Simulation summary

Co6HfTaTiSi6 [Fmm2], at 10 GPa
functional: r²SCAN
volume: 12.2 Å³/atom

RuCoNi2Si8 [R-3m], at 6 GPa
functional: GFN1-xTB (tight binding)
volume: 14.2 Å³/atom